Simulation summary

Compound & Space group & System & Theory & Remark & ρ_0 [micro-ohm cm] & ρ_res/c (c = defect concentration) [μΩ cm per % of sites] \\
\hline
Al (aluminium) & Fm-3m, No. 225 & randomly distributed substitutional Br on Al sites, 5.8 defects per 100 lattice sites, static lattice, directionally averaged & r2SCAN + Kubo-Greenwood on PBEsol geometries & the lattice partly rebuilt itself on relaxing; a cell changed shape, which a film might not allow & 26.6 & 4.6 \\